Simulation summary

amorphous form of InGaZnO<sub>4</sub>, Ga atom (neighbours O at 1.84, 1.90, 1.96, 2.00 and 2.07 Å; nearest metal Zn at 2.94 Å; 2.48 Å from the defect) at interstitial H (charge +1; as a hydroxyl; nearest metals Ga at 2.5 Å, Zn at 2.6 Å, Zn at 2.7 Å, In at 2.7 Å and Zn at 3.1 Å); HSE06 on r2SCAN geometries (remark: such values missed their lab check; a learned potential made the glass); ⁷¹Ga quadrupolar coupling constant C_Q -12.7 MHz; EFG tensor asymmetry 0.61
alpha-quartz SiO2 [P3221], Nb on Si's site; r2SCAN with HSE06 band edges (remark: less sure for a partly filled d or f shell; a charge may not be stable; the host's gap may be too narrow; this method missed its lab check); transition level ε(0/-) measured from the VBM 6.79 eV; transition level ε(0/-) measured down from the CBM 1.00 eV; transition level ε(-/2-) measured from the VBM 6.88 eV; transition level ε(-/2-) measured down from the CBM 0.92 eV